Calculated properties

PBEsol run on AuIn2 (Fm-3m), Ti dopant on an In site, 1/16 substitution (remark: doubtful) finished: substitution energy E_sub = 0.38 eV
r²SCAN+D3(BJ) run on Zr3S2Te4 (P3m1), Hf dopant on a Zr site (site 2 of 3), 1/12 substitution (remark: doubtful) finished: density of electronic states g(E) within roughly 0.4 eV on either side of the Fermi level = 0.197 states/eV per atom
r2SCAN run on AgSbTe2 (P-3m1), neutral Ag-on-Sb antisite (site 1 of 2), 36-atom cell, from the pure elements finished: defect formation energy = -0.76 eV
r2SCAN run on RbLi2InCl6 (R-3), (11-20) slab, film thickness 6.4 Å finished: surface energy γ = 0.19 J m-2
HSE06 run on Ca2Pt2In (C2/c), (010) slab, film thickness 8.5 Å (remark: doubtful: it includes the strain energy of another functional's geometry) finished: surface energy γ = 0.93 J m-2
LDA run on ordered Hf0.75Zr0.25S1.75Se0.25 (Pm), Pt dopant on a Hf site (site 2 of 3), 1/6 substitution finished: calculated width of the largest electronic gap close to EF = 0.502 eV, calculated HOMO-LUMO gap = 0.502 eV
r2SCAN run on Ga9Al6P3As10Te2 (P1), small pair separation (remark: doubtful: a label or description may not fit the structure that was computed) finished: closest separation of the Te atom pair = 4.055 Å
HSE06 run on SrFe2NAs (Cmcm), (100) slab, film thickness 7.7 Å finished: calculated band-gap energy = 0.00 eV
MACE-MPA-0 (machine-learned potential) run on In2GaSb3 (P2_1), neutral antisite Sb on the Ga sublattice, 24-atom cell, chemical potentials of the pure elements finished: defect formation energy = 1.13 eV
HSE06 run on σ-Ni2P2O7, (010) slab, film thickness 14.7 Å (remark: not the ground state) finished: maximum site-projected spin moment = 1.787 Bohr magnetons
SevenNet-0+D3(BJ) (machine-learned potential) run on Cs2Li2TiO4 (P-1), N dopant on an O site (site 2 of 4), 1/16 substitution finished: substitution energy E_sub = 5.01 eV
r2SCAN run on AlIn2GaAs4 (P-42m) finished: maximum phonon frequency at Γ (simulation cell) = 338.8 1/cm, mixing enthalpy with respect to P-43m AlGa3As4 and P-43m AlIn3As4 = 12.67 meV atom⁻¹
PBEsol+DMFT run on MgCo2BiO6 (R3) finished: largest persistent d-electron local moment in the paramagnet = 0.433 Bohr magnetons, maximum short-time (τ = 0) d-shell moment = 1.369 Bohr magnetons
r²SCAN+SOC run on Mo3Al8 (C2/m), W dopant on a Mo site (11-fold site), 1/9 substitution (remark: doubtful: the average over energy may be far from the value at the Fermi level itself, and can even change the other way) finished: density of electronic states g(E) within roughly 0.4 eV on either side of the Fermi level = 0.172 states/eV per atom
LDA run on K2NaIrH6 (Fm-3m), Ti dopant on an Ir site, 1/4 substitution (remark: doubtful: it includes the strain energy of another functional's geometry) finished: substitution energy E_sub = 2.52 eV
r2SCAN run on BaSbAsO6 (P312), (11-20) slab, film thickness 7.7 Å finished: electron affinity (EA) = 4.17 eV
HISS run on Cs4RhO4 (C2/m), (010) slab, film thickness 9.9 Å finished: ionization potential (IP) = 5.02 eV
r²SCAN+SOC run on ordered Ge1.5Si3.5C (Cm), B dopant on a C site (next to 2 Ge and 2 Si), 1/6 substitution finished: density of electronic states g(E) within roughly 0.4 eV on either side of the Fermi level = 0.083 states/eV per atom
SevenNet-0 (machine-learned potential) run on Ca2Al2O5 (Ima2), Sr dopant on a Ca site, 1/8 substitution finished: substitution energy E_sub = 0.48 eV
PBEsol run on SrBi2Al2O7 (R32), Si dopant on an Al site, 1/8 substitution (remark: doubtful) finished: M_tot per cell = 0.500 Bohr magnetons, maximum site-projected spin moment = 0.010 Bohr magnetons
HSE06 run on Cr4N (Fdd2) finished: calculated band-gap energy = 0.00 eV
r2SCAN run on Ba2Y2Ge2O (I4/mmm), (100) surface, 4.6 Å film finished: mean nearest-neighbour distance = 2.694 Å, height difference between the highest and lowest nuclei in the film = 3.962 Å, shortest interatomic distance = 2.169 Å
r2SCAN run on ordered Hg0.4Zn0.6Se0.6S0.2Te0.2 (Pm) finished: calculated band-gap energy = 0.18 eV
rVV10 run on Al3As2Sb (Pmn2_1), (100) slab, film thickness 12.4 Å finished: electron affinity (EA) = 4.26 eV